First-principles data

Q: What does PBEsol on HSE06 geometries give for N on B's site next to O on N's site in h-BN (space group P63/mmc) (at the measured lattice, charge 0, spin 1/2, about Cs symmetry, nucleus: B with 3 N at 1.44 to 1.45 Å, 3.25 Å from the atom with the most spin)?
A: The a_iso(¹¹B) is 0.01 MHz, the b(¹¹B) (A∥ = a + 2b) is 0.61 MHz, the nuclear quadrupole coupling constant of ¹¹B is 3.45 MHz and the atomic spin population (Voronoi partitioning) is 0.002 electrons.

Q: What does r2SCAN+rVV10//rev-vdW-DF2 give for the dissociation of adsorbed HI into adsorbed H and I on Ru(0001) with 2.9 preadsorbed CH2CHCH2 per nm² (1.02 nm² cell) (remark: not checked against measurements)?
A: The reaction energy with each species adsorbed separately is -2.59 eV.

Task: estimate the rev-vdW-DF2//r2SCAN+rVV10 result for the reaction 1/2 H2(g) → H(surface) on initially bare β-Si3N4(10-10), after adsorbing 9.1 H per nm² (1.32 nm² cell) (remark: not checked against measurements; a rebuilt layer, which a real surface needn't reach).
Answer: ΔEr averaged over coverage from 0 to this value -1.46 eV and average reaction energy from 6.0 per nm² to this coverage -1.31 eV

Task: estimate the r²SCAN result for an added Ti atom in divanadium nitride (space group No. 162) (having taken the site of one V, which it pushed off).
Answer: q_Bader(Ti) 1.32 e, Ti site moment, m(Ti) 0 μ_B, V_rel 15.6 Å3 and shortest Ti-N interatomic distance 2.02 Å

Task: estimate the harmonic transition-state theory on RPBE//rev-vdW-DF2 result for dissociation of adsorbed H2 into 2 adsorbed H on Rh(211) precovered with 2.2 MeCp per nm² (1.78 nm² cell) (remark: an adsorbed state may be short-lived; it may split as it lands; no saddle, as the path falls straight to the products).
Answer: log10 of the forward rate coefficient in s⁻¹ at 200 °C 11.5, log10 of the forward rate coefficient in s⁻¹ at 300 °C 11.8 and log10 of the forward rate coefficient in s⁻¹ at 400 °C 11.9

Task: estimate the r2SCAN ΔSCF on r2SCAN+rVV10 geometries result for a C atom (in C2H5O; bonded to 3 H and C) of reacted EtOH (split into C2H5O (on Y) and H (on O)) on bixbyite (Ia-3) Y2O3 with a hydroxylated (111) face carrying bridging OH at an areal density of 3.1 nm⁻² (coverage 0.52 per nm²) (remark: not checked against measurements; other products may be lower).
Answer: C 1s BE shift relative to the free EtOH molecule (C bonded to 3 H and C) -1.69 eV, initial-state part of the C 1s shift (relative to C bonded to 3 H and C in gaseous EtOH) -0.14 eV and final-state (screening) part of the C 1s shift (relative to C bonded to 3 H and C in gaseous EtOH) -1.55 eV

Q: What does LAK with a full core hole on r2SCAN geometries give for an O atom (of a hydroxyl; neighbours In at 2.18 Å (which has 5 O), In at 2.26 Å (6 O), In at 2.26 Å (6 O); H at 1.032 Å; 1.03 Å from the defect) at interstitial H (charge +1; as a hydroxyl; nearest metals In at 2.4 Å, Zn at 2.5 Å, In at 2.6 Å, In at 2.7 Å and In at 3.0 Å) in In-Ga-Zn oxide (amorphous, 5:1:6 metal atomic ratio) (1 eV broadening, energy scale calibrated to ZnO's measured peak) (remark: not checked against measurements; a learned potential made the glass)?
A: The maximum cross-section σ_max of the 1st of 3 O K-edge absorption peaks is 0.54 Mb, the O K-edge XANES peak height (absolute cross section, 2nd of 3 peaks) is 0.64 Mb and the oxygen K-edge X-ray absorption cross section at peak 3 of 3 is 1.22 Mb.

Q: What does PBEsol on r2SCAN+rVV10 geometries give for a (001) MgO/ZnO superlattice in the rock-salt structure (3 and 1 cation planes in turn, stress-free, space group P4/mmm, pseudocubic axes a ≤ b) (remark: not checked against measurements)?
A: The a-axis Born effective charge averaged over the O atoms is -2.07 e, the average Z*bb(O) is -2.07 e and the mean oxygen Born dynamical charge along c is -2.06 e.